Computed values

compound & system & method & remark & result \\
\hline
conversion of surface-bound Al(CH$_3$)$_2$ and MoO$_2$F$_2$ into surface-bound Al(CH$_3$)$_2$F and MoO$_2$F on Mo(110) & - & harmonic transition-state theory on optB88-vdW//rev-vdW-DF2 & the same calculation in rev-vdW-DF2 missed its lab check on barriers; a pose with a barely broken bond is lower; only an estimate, as no saddle converged & 300 °C reverse rate constant per site at unit coverages, log10(k/s⁻¹) 3.1 \\
cleavage of chlorine from surface-bound MoCl$_5$, with MoCl$_4$ and Cl both staying adsorbed, on Mo$_5$Si$_3$(110) terminated by silicon & - & harmonic transition-state theory on r2SCAN+rVV10//rev-vdW-DF2 & the same calculation in rev-vdW-DF2 missed its lab check on barriers; a bond is so stretched that an adsorbate may be little more than its pieces; it probably has a faster way to split & 300 °C reverse rate constant per site at unit coverages, log10(k/s⁻¹) 1.1 \\
the reaction Ti(NH2)(HI)I2* → Ti(NH2)I2* + HI* on N/Ti-terminated TiN(100) & - & harmonic transition-state theory on optB88-vdW//rev-vdW-DF2 & the same calculation in rev-vdW-DF2 missed its lab check on barriers; the path may not begin at the reactant's pose & 300 °C reverse rate constant per site at unit coverages, log10(k/s⁻¹) 11.9 \\
cleavage of C$_2$H$_4$* into 2 CH$_2$* on Si-terminated WSi$_2$(112) in its tetragonal phase & - & harmonic transition-state theory on RPBE//rev-vdW-DF2 & the surface itself rearranges & 300 °C reverse rate constant per site at unit coverages, log10(k/s⁻¹) 0.0 \\
reaction Sc(Cp)* → Sc(cyclo[CCHCHCHCH])* + H* on Al/Sc-terminated Al3Sc(111) precovered with 13.8 Al per nm² & supercell area of 1.16 nm² & harmonic transition-state theory on RPBE//rev-vdW-DF2 & the surface itself rearranges & 300 °C reverse rate constant per site at unit coverages, log10(k/s⁻¹) 1.7 \\
the reaction N2H4* + Cl* → NH2NH* + HCl* on Mo/N-terminated β-Mo2N(001) & - & harmonic transition-state theory on rev-vdW-DF2 & this method missed its lab check on barriers; no saddle, and the path may rise further & 300 °C reverse rate constant per site at unit coverages, log10(k/s⁻¹) 11.3 \\
elementary reaction Ti(CH$_3$C(CH$_2$)CH$_3$)Br$_3$* → TiBr$_3$* + CH$_3$C(CH$_2$)CH$_3$* on the Al termination of Al$_3$Ti(110) & - & harmonic transition-state theory on RPBE//rev-vdW-DF2 & the program warned about an electronic state & 300 °C reverse rate constant per site at unit coverages, log10(k/s⁻¹) 3.7 \\
the reaction cyclo[CH(SiH3)CHCHCHCH]* → (Cp)* + SiH3* on Si-terminated MnP-type RhSi(011) (axes b < a < c) & - & harmonic transition-state theory on r2SCAN+rVV10//rev-vdW-DF2 & the same calculation in rev-vdW-DF2 missed its lab check on barriers; it probably has a faster way to split; only an estimate, as no saddle converged & 300 °C reverse rate constant per site at unit coverages, log10(k/s⁻¹) 5.4; base-10 logarithm of the reactive sticking coefficient at 300 °C 0.0 \\
surface step Co(PF$_3$)(ads) → Co(ads) + PF$_3$(ads) on CoAl(110) with mixed Al/Co termination & - & harmonic transition-state theory on r2SCAN+rVV10//rev-vdW-DF2 & the same calculation in rev-vdW-DF2 missed its lab check on barriers; the energy of spin polarization is rev-vdW-DF2's; the program warned about an electronic state; the saddle has no imaginary mode on a rigid slab; may be too high, as its change with spin is borrowed; an earlier saddle may be higher; the saddle is mainly another motion than the bond's breaking; the slab's lower magnetic state isn't used & 300 °C reverse rate constant per site at unit coverages, log10(k/s⁻¹) 6.7 \\
the reaction SiFI* → SiI* + F* on Ni-terminated δ-Ni2Si(100) (axes b < a < c) & - & harmonic transition-state theory on RPBE//rev-vdW-DF2 & a bond is so stretched that an adsorbate may be little more than its pieces & 300 °C reverse rate constant per site at unit coverages, log10(k/s⁻¹) 8.0 \\
loss of one H atom from adsorbed BHCl$_2$ to the Cu(111) surface, leaving BCl$_2$* and H* & - & harmonic transition-state theory on RPBE//rev-vdW-DF2 & - & 300 °C reverse rate constant per site at unit coverages, log10(k/s⁻¹) 10.3; base-10 logarithm of the reactive sticking coefficient at 300 °C -9.4 \\
the reaction Ir(C2H4)2(Cp)* → Ir(C2H4)(Cp)* + C2H4* on Al/Ir-terminated IrAl(110) & - & harmonic transition-state theory on RPBE//rev-vdW-DF2 & only an estimate, as no saddle converged & 300 °C reverse rate constant per site at unit coverages, log10(k/s⁻¹) -13.3; base-10 logarithm of the reactive sticking coefficient at 300 °C -24.3 \\
reaction HCl* → Cl* + H* on Sc/Si-terminated ScSi(010) (axes c < a < b) & - & harmonic transition-state theory on optB88-vdW//rev-vdW-DF2 & the same calculation in rev-vdW-DF2 missed its lab check on barriers; the program warned about an electronic state; probably too high; no saddle, as the path falls straight to the products; a reactant or product has no intact minimum & 300 °C reverse rate constant per site at unit coverages, log10(k/s⁻¹) -7.8 \\
the reaction SiH(CH3)2* → Si(CH3)2* + H* on Ru(0001) & - & harmonic transition-state theory on RPBE//rev-vdW-DF2 & - & 300 °C reverse rate constant per site at unit coverages, log10(k/s⁻¹) 12.5 \\
reaction SiC* → C* + Si* on Si-terminated C54-TiSi2(111) & - & harmonic transition-state theory on optB88-vdW//rev-vdW-DF2 & the same calculation in rev-vdW-DF2 missed its lab check on barriers; the surface itself rearranges & 300 °C reverse rate constant per site at unit coverages, log10(k/s⁻¹) 7.3 \\
elementary step SiHCl$_3$* → SiCl$_3$* + H* on the Si termination of tetragonal MoSi$_2$(112) at 16.9 nm⁻² F precoverage & supercell area of 1.24 nm² & harmonic transition-state theory on RPBE//rev-vdW-DF2 & the surface itself rearranges; the layer rearranges into a higher form than its reference, and a lower one may exist; may include a further rebuilding of the surface; further bonds break past the saddle & 300 °C reverse rate constant per site at unit coverages, log10(k/s⁻¹) -7.7; log10 γ (reaction probability per gas-phase collision with the surface, no blocking by the layer, 300 °C) -42.2 \\
splitting of adsorbed Al(CH$_3$)$_2$Cl into adsorbed Al(CH$_3$)$_2$ and one chlorine adatom on the Al-terminated (001) face of theta-phase CuAl$_2$ precovered with copper at an areal density of 21.9 atoms/nm² & supercell area of 1.46 nm² & harmonic transition-state theory on r2SCAN+rVV10//rev-vdW-DF2 & the same calculation in rev-vdW-DF2 missed its lab check on clean surfaces' barriers; the surface itself rearranges; the layer rearranges into a lower form than its reference; an adsorbed state may be short-lived; the layer has a lower arrangement that the search missed; the barrier may be too high, as the path starts above the reactants' lowest state; counts from the reactant's rearranged layer; the top may be too high, as its layer is in a higher form than the reactant's; the layer is metastable & 300 °C reverse rate constant per site at unit coverages, log10(k/s⁻¹) 7.7 \\
loss of one F atom from adsorbed Zn(C$_2$H$_5$)$_2$F to the Ir(111) surface, leaving Zn(C$_2$H$_5$)$_2$* and F* & - & harmonic transition-state theory on rev-vdW-DF2 & this method missed its lab check on barriers; only an estimate, as no saddle converged; a reactant or product has no intact minimum & 300 °C reverse rate constant per site at unit coverages, log10(k/s⁻¹) 8.0 \\
cleavage of iodine from surface-bound SiI$_4$, with SiI$_3$ and I both staying adsorbed, on NiSi$_2$(111) terminated by silicon & - & harmonic transition-state theory on r2SCAN+rVV10//rev-vdW-DF2 & the same calculation in rev-vdW-DF2 missed its lab check on barriers & 300 °C reverse rate constant per site at unit coverages, log10(k/s⁻¹) -0.8; base-10 logarithm of the reactive sticking coefficient at 300 °C 0.0 \\
TaI$_2$* + H* → TaI* + HI* on Si-terminated TaSi$_2$(10$\bar{1}$2) & - & harmonic transition-state theory on rev-vdW-DF2 & this method missed its lab check on barriers & 300 °C reverse rate constant per site at unit coverages, log10(k/s⁻¹) 12.0 \\
step in which adsorbed AlH(CH$_3$)$_2$Cl and adsorbed Rh(PF$_3$)$_2$ react to give adsorbed Al(CH$_3$)$_2$Cl and adsorbed RhH(PF$_3$)$_2$ on Al/Rh-terminated RhAl(110) & - & harmonic transition-state theory on RPBE//rev-vdW-DF2 & the barrier may be far too high, as the path may not begin at the reactant's lowest pose; only an estimate, as no saddle converged & 300 °C reverse rate constant per site at unit coverages, log10(k/s⁻¹) -1.9 \\
cleavage of hydrogen from surface-bound CH$_3$CCH, with CH$_3$CC and H both staying adsorbed, on RuAl(100) terminated by aluminum & - & harmonic transition-state theory on rev-vdW-DF2 & this method missed its lab check on barriers & 300 °C reverse rate constant per site at unit coverages, log10(k/s⁻¹) 8.7; base-10 logarithm of the reactive sticking coefficient at 300 °C 0.0 \\
decomposition of surface-bound Ta(CH$_3$)Cl$_4$ to surface-bound TaCl$_4$ and CH$_3$ on aluminum-terminated Al$_3$Ta(110) & - & harmonic transition-state theory on optB88-vdW//rev-vdW-DF2 & the same calculation in rev-vdW-DF2 missed its lab check on barriers; the program warned about an electronic state & 300 °C reverse rate constant per site at unit coverages, log10(k/s⁻¹) -0.1 \\
surface reaction SiCl$_3$N(C(CH$_3$)(NCH(CH$_3$)$_2$))(CH(CH$_3$)$_2$)(ads) → SiCl$_2$N(C(CH$_3$)(NCH(CH$_3$)$_2$))(CH(CH$_3$)$_2$)(ads) + Cl(ads) on CoSi(100) with Co/Si termination & - & harmonic transition-state theory on optB88-vdW//rev-vdW-DF2 & the same calculation in rev-vdW-DF2 missed its lab check on barriers & 300 °C reverse rate constant per site at unit coverages, log10(k/s⁻¹) -5.5; base-10 logarithm of the reactive sticking coefficient at 300 °C -1.2 \\
surface reaction Al(CH$_2$CHCH$_2$)I$_2$_ads → Al(CH$_2$CHCH$_2$)I_ads + I_ads on NiAl(110), Al/Ni termination & - & harmonic transition-state theory on optB88-vdW//rev-vdW-DF2 & the same calculation in rev-vdW-DF2 missed its lab check on barriers & 300 °C reverse rate constant per site at unit coverages, log10(k/s⁻¹) 10.9; base-10 logarithm of the reactive sticking coefficient at 300 °C 0.0 \\
AlClI$_3$* → AlClI$_2$* + I* step on the Al-terminated γ-TiAl(110) slab & - & harmonic transition-state theory on RPBE//rev-vdW-DF2 & only an estimate, as no saddle converged & 300 °C reverse rate constant per site at unit coverages, log10(k/s⁻¹) 1.8 \\
SiCl$_2$I$_2$* ⟶ SiClI$_2$* + Cl* at the Si-terminated (011) facet of PtSi (lattice constants b < a < c) & - & harmonic transition-state theory on RPBE//rev-vdW-DF2 & a bond is so stretched that an adsorbate may be little more than its pieces; further bonds break past the saddle & 300 °C reverse rate constant per site at unit coverages, log10(k/s⁻¹) -5.1 \\
CCHCHCHCCHCHC(a) → CHCHCHC(a) + CCHCHC(a) on oxygen-precovered rhodium (111) at 6.0 O nm⁻² & supercell area of 1.01 nm² & harmonic transition-state theory on RPBE//rev-vdW-DF2 & the layer rearranges into a higher form than its reference, and a lower one may exist; may be too fast, as any rise to the separated fragments isn't counted & 300 °C reverse rate constant per site at unit coverages, log10(k/s⁻¹) 5.5 \\
NbCl$_2$* + H* → NbCl* + HCl* on Si-terminated NbSi$_2$(10$\bar{1}$2) & - & harmonic transition-state theory on rev-vdW-DF2 & this method missed its lab check on barriers & 300 °C reverse rate constant per site at unit coverages, log10(k/s⁻¹) 11.1 \\
reaction SiC* → C* + Si* on Si-terminated CoSi2(111) & - & harmonic transition-state theory on r2SCAN+rVV10//rev-vdW-DF2 & the same calculation in rev-vdW-DF2 missed its lab check on barriers; the surface itself rearranges & 300 °C reverse rate constant per site at unit coverages, log10(k/s⁻¹) 7.2 \\
dissociation of adsorbed SiH$_3$OC(CH$_3$)(CHC(CH$_3$)(O)) into acac* and SiH$_3$* on Co(0001) & acac: acetylacetonate & harmonic transition-state theory on RPBE//rev-vdW-DF2 & the path may rise further; it probably has a faster way to split; only an estimate, as no saddle converged; further bonds break past the saddle & 300 °C reverse rate constant per site at unit coverages, log10(k/s⁻¹) 6.8; base-10 logarithm of the reactive sticking coefficient at 300 °C -8.7 \\
SiH$_3$SiH$_2$_ads → SiH$_3$_ads + SiH$_2$_ads step on the Ru/Si-terminated surface of CsCl-type RuSi(110) & - & harmonic transition-state theory on rev-vdW-DF2 & this method missed its lab check on barriers & 300 °C reverse rate constant per site at unit coverages, log10(k/s⁻¹) 7.6 \\